DFT results

low quartz (SiO2), H in an interstitial position adjacent to C replacing Si, charge +1, C1 symmetry, atom: the defect's C, with 3 O as neighbours | r²SCAN | on-site force constant (stiffest axis, with all other atoms held) 76.7 eV/Å² | on-site force constant (middle axis, with all other atoms held) 72.3 eV/Å² | on-site force constant (softest axis, with all other atoms held) 18.3 eV/Å²
interstitial H in amorphous InGaZnO4 (cooled at 270 K/ps), charge -1, with H bonded to Ga at 1.72 Å, In at 1.97 Å, and 2.45 Å from the nearest O | r²SCAN (remark: a learned potential made the glass; this method's wavenumbers just missed their lab check) | highest harmonic wavenumber of H 1574 cm-1 | Bader charge of H -0.49 e